When AlCsAs₂S₅ (space group C222₁) is calculated with r2SCAN+rVV10, the density is 2.87 g/cm³, the energy above competing phases is 29 meV/atom and the cohesive energy is 3.65 eV/atom.